monoclinic Y5SrS6 (No. 12) was studied in r2SCAN meta-GGA, where its shortest Y–S distance equals 2.74 Å and its shortest Sr–S distance equals 2.86 Å.